{"formula": "reaction SiH2OC(CH3)(CHC(CH3)(O))* → SiHOC(CH3)(CHC(CH3)(O))* + H* on Ni/Si-terminated NiSi(010) (axes b < a < c)", "xc": "optB88-vdW//rev-vdW-DF2", "remark": "the same calculation in rev-vdW-DF2 missed its lab check", "intrinsic activation energy of the surface step, from the adsorbed reactant [eV]": 0.12}
{"formula": "monoclinic HfO2", "sg": "P21/c", "case": "pair made of C at the O position and Lu at the Hf position, charge +3, at a 3-fold site of O, C1 symmetry, local vibrational mode: the 3rd highest of 3, mostly of atoms other than the defect's C", "xc": "HSE06 at r2SCAN's lattice", "remark": "its lab check passed, but had no case like this; the structure may be metastable in r2SCAN; may lie within the host's longitudinal optical band", "ω_harm [cm^-1]": 860}
{"formula": "InN", "sg": "P63mc", "case": "perfect basal screw dislocation, Burgers vector 1/3⟨11-20⟩, line along ⟨11-20⟩, core structure: glide set, reconstructed with a double period, dipole array with cores 17 Å apart", "xc": "LAK on r2SCAN geometries", "remark": "the same calculation in r2SCAN missed its lab check; a filled level lies in the conduction band, which a lone core would probably empty", "E_core − E_core(lowest structure in r2SCAN) [eV/Å]": 0.154}
{"formula": "an extra Al atom in amorphous SiO2", "case": "Fermi level at mid-gap", "xc": "HSE06 on r2SCAN geometries", "remark": "not checked against measurements; a learned potential made the glass", "most stable charge state [e]": 1}